## the reaction HCOOH* → COOH* + H* on Ru(0001) precovered with 2.9 tmm per nm², 1.02 nm² cell, tmm: trimethylenemethane
r2SCAN+rVV10//rev-vdW-DF2 results
remark: not checked against measurements
reaction energy (each species adsorbed separately): -0.45 eV

## cyclo[C(CHCH)CCCHCH]* → CHCHCCHCHCC* on Al-terminated NiAl(100)
optB88-vdW//rev-vdW-DF2 results
remark: not checked against measurements
reaction energy (each species adsorbed separately): 0.40 eV

## the reaction cyclo[C(CH2CH3)(O)CHCCHCH]* → cyclo[C(CH2CH3)(O)CHCCCH]* + H* on Ir(100)
r2SCAN+rVV10//rev-vdW-DF2 results
remark: not checked against measurements
reaction energy (each species adsorbed separately): -0.14 eV

## ZrF3–F bond-breaking step ZrF4* → ZrF3* + F* on Al-terminated D023-ZrAl3(110)
RPBE//rev-vdW-DF2 results
remark: this method puts whole depositions too far uphill
reaction energy (each species adsorbed separately): 0.52 eV

## germanium (100) surface in the 2×1 reconstruction with one hydrogen atom at each end of every dimer, etch step (*Ge)2(*GeH)Ge(NH2) + HCl(g) → (*Ge)2GeCl(NH2) + *GeH2 (HCl breaking the Ge-Ge dimer bond), 1.28 nm² supercell
RPBE//r2SCAN+rVV10 results
remark: not checked against measurements
reaction energy (from the separated reactants to the product): 0.00 eV

## SiH3Cl(ads) → SiH2Cl(ads) + H(ads) on acac-precovered (1.9 nm⁻²) Ni/Si-terminated NiSi(111), 1.54 nm² cell, acac: acetylacetonate
rev-vdW-DF2 results
remark: not checked against measurements
reaction energy (each species adsorbed separately): -0.92 eV

## H2O* + Cl* → HCl* + OH* reaction on the θ phase of CuAl2, (101) surface, Al/Cu-terminated
RPBE//rev-vdW-DF2 results
remark: not checked against measurements
reaction energy (each species adsorbed separately): 0.62 eV

## the reaction AlH(CH3)2* → AlH(CH3)* + CH3* on Al-terminated RuAl(100) precovered with 5.6 Cl per nm², 1.07 nm² cell
optB88-vdW//rev-vdW-DF2 results
remark: this method puts whole depositions too far uphill; the search may have missed a lower arrangement of the layer
reaction energy (each species adsorbed separately): 0.01 eV